Simulation summary

orthorhombic palladium diantimonide (space group Pnnm, orthorhombic) by r2SCAN meta-GGA → λ 0.302, mean free path of electrons at 300 K 11.03 nm
tetragonal Zn2Cu (space group P4/nmm, tetragonal), same cell size and shape as Ag2Cu by r2SCAN meta-GGA (remark: without LO-TO splitting) → highest optical phonon frequency at Γ 168 cm-1